Task: estimate the hybrid DFT (HSE06) result for a Mo-on-Si substitution in 4H-silicon carbide (4H, charge 0, S = 1, quasi-cubic Si site, approx. C_3v symmetry).
Answer: sum of C atomic spin populations 0.19 electrons, sum of Mo atomic spin populations 1.57 electrons and sum of Si atomic spin populations 0.24 electrons